Formula	Symmetry	Case	Theory	Remark	Formation enthalpy [eV]
tetragonal Nb₄ZnSi	P4/mcc	neutral vacancy on the niobium sublattice, 24-atom cell, from the pure elements	hybrid DFT (HSE06)	doubtful: it includes the strain energy of another functional's geometry	3.6
rhombohedral Sn₃GeSi₂N₈	R3m	neutral tin antisite on the silicon site (4-fold site), 28-atom cell, from the pure elements	optB88-vdW	doubtful: it includes the strain energy of another functional's geometry	2.6